| Formula | System | Method | Mean Bader charge of the O bonded to it (before the kick) [e] |
|---|---|---|---|
| rearranged form of bare monoclinic HfO2(001), then modified (O replaced by 2 Cl: 2.8 per nm²) | recoil ejection of HfCl from the surface, kick along the outward normal to the group HfCl as a whole, which has 3 Hf-O and 1 Hf-Cl bonds to the surface and whose Hf lies 2.27 Å below the highest atom, 1.06 nm² cell at 0 K | r2SCAN meta-GGA | -1.26 |